## LaIrGe2 [Cmcm]
r2SCAN meta-GGA results
colour parameter L*: 73
color coordinate a*: 3
b*: 4
C*: 5

## CaHfNi₂ [P4/mmm]
r2SCAN meta-GGA results
colour parameter L*: 77
color coordinate a*: -4
b*: 18
C*: 18

## CuZnSb [F-43m]
r2SCAN meta-GGA results
colour parameter L*: 82
color coordinate a*: -6
b*: -10
C*: 12

## RuRh₃ [P4/mmm]
r2SCAN meta-GGA results
colour parameter L*: 92
color coordinate a*: -1
b*: 3
C*: 3

## La3Ni3Cu [Cmcm]
r2SCAN meta-GGA results
colour parameter L*: 80
color coordinate a*: 0.00
b*: 0.00
C*: 0.00

## Zr4PdZn [I422]
r2SCAN meta-GGA results
colour parameter L*: 81
color coordinate a*: 1
b*: 4
C*: 5

## AlTi4N3 [P63/mmc]
r2SCAN meta-GGA results
colour parameter L*: 84
color coordinate a*: -1
b*: 10
C*: 10

## ScMn₂SiC [Cmcm]
r2SCAN meta-GGA results
colour parameter L*: 75
color coordinate a*: -1
b*: 4
C*: 5

## Y₂PdAu₈ [Immm]
r2SCAN meta-GGA results
colour parameter L*: 78
color coordinate a*: -2
b*: 3
C*: 4

## Mn₅Co₃ [Cmmm]
r2SCAN meta-GGA results
colour parameter L*: 77
color coordinate a*: 2
b*: 0.00
C*: 2

## Bi4As3S [Pm]
r²SCAN+rVV10 results
colour parameter L*: 90
color coordinate a*: -1
b*: -1
C*: 1

## SbSe [Imm2]
r²SCAN+rVV10 results
colour parameter L*: 72
color coordinate a*: 2
b*: -8
C*: 9

## La₄Mg₃Ir₂ [P2/m]
r2SCAN meta-GGA results
colour parameter L*: 79
color coordinate a*: -3
b*: 7
C*: 7

## Ag₂PtBr₅ [Cmcm]
r²SCAN+rVV10 results
colour parameter L*: 56
color coordinate a*: 7
b*: 13
C*: 15

## MnPtGe [P6̄m2]
r2SCAN meta-GGA results
colour parameter L*: 77
color coordinate a*: -2
b*: 0.00
C*: 2

## Rh2ZnSn [P4/mmm]
r2SCAN meta-GGA results
colour parameter L*: 74
color coordinate a*: 5
b*: -1
C*: 5